vacancy-compensated Al-doped Pca2₁ ZrO2, Al on 6.25% of cation sites and vacancies on 1.56% of O sites, (001) film, +1% epitaxial strain, one Zr30Al2O63 SQS supercell by DFT (PBEsol) (remark: not checked against measurements) → calculated band gap (counting any defect levels) 3.55 eV
zinc-blende phase of GaN in which zinc substitution for 6.25% of the cations is compensated by vacancies on 2.08% of the nitrogen sublattice, cell and ions relaxed to zero stress, single Ga45Zn3N47 SQS cell by r2SCAN+rVV10 (remark: the same calculation in HSE06 missed its lab check) → calculated band gap (counting any defect levels) 1.02 eV
tetragonal polymorph of Hf0.5Zr0.5O2 (P42/nmc) with 12.5% of its cation sites taken by Ga and 12.5% by Ta, cell and ions relaxed to zero stress, single Hf12Zr12Ga4Ta4O64 SQS cell by DFT-LDA (remark: not checked against measurements) → calculated band gap (counting any defect levels) 3.60 eV
tetragonal polymorph of ZrO2 (P42/nmc) with cerium replacing 6.25% of the host cations, epitaxially strained to the (111) plane of the polar phase at +2% biaxial strain, in its own lowest-energy orientation, single Zr30Ce2O64 SQS by r2SCAN+rVV10 (remark: not checked against measurements) → calculated band gap (counting any defect levels) 2.57 eV
tetragonal polymorph of HfO2 (P42/nmc) with tellurium replacing 3.12% of the host cations, cell and ions relaxed to zero stress, single Hf31TeO64 SQS cell by HSE06 on r2SCAN+rVV10 geometries (remark: not checked against measurements) → calculated band gap (counting any defect levels) 5.24 eV
polar o-HfO2 co-doped on the cation sublattice with Lu (12.5%) and Nb (12.5%), cell and ions relaxed to zero stress, single Hf24Lu4Nb4O64 SQS cell by HSE06 on r2SCAN+rVV10 geometries (remark: not checked against measurements) → calculated band gap (counting any defect levels) 4.51 eV
(La, Na) co-doped Ruddlesden-Popper Sr2TiO4 (1 La and 1 Na on Sr sites per 4 formula units), most stable of the configurations tested, unstressed, monoclinic Cm by HSE06 on r2SCAN+rVV10 geometries (remark: not checked against measurements) → calculated band gap 3.58 eV
wurtzite AlN with Mg on 25% of the cation sites and Ta on 12.5% of the cation sites, stress-free, one quasi-random Al30Mg12Ta6N48 cell by HSE06 on r2SCAN+rVV10 geometries (remark: this method missed its lab check) → calculated band gap (counting any defect levels) 2.75 eV
antipolar Pbca-Hf0.5Zr0.5O2 with 12.5% of the host cations replaced by tellurium, cell and ions relaxed to zero stress, single Hf14Zr14Te4O64 SQS cell by HSE06 on r2SCAN+rVV10 geometries (remark: not checked against measurements) → calculated band gap (counting any defect levels) 4.10 eV
4-layer MoSe2 with mixed 3R/2H stacking (AbA BcB CbC AcA), site order: bottom to top, uppercase = anion by HSE06 on r2SCAN+rVV10 geometries (remark: not checked against measurements) → calculated band gap 1.54 eV
12.5 cat% Y-doped t-ZrO2 (P42/nmc) with charge-compensating vacancies on 3.12% of the oxygen sites and dopants filling, one after another, neighboring cation layers normal to the polar-phase b axis, no external stress, supercell composition Zr28Y4O62 by HSE06 on r2SCAN+rVV10 geometries (remark: not checked against measurements) → calculated band gap (counting any defect levels) 5.54 eV
wurtzite GaN with substitutional Mg (2.08% of cations) and substitutional O (2.08% of anions), cell and ions relaxed to zero stress, single Ga47MgN47O SQS cell by hybrid DFT (HSE06) (remark: this method missed its lab check) → calculated band gap (counting any defect levels) 3.19 eV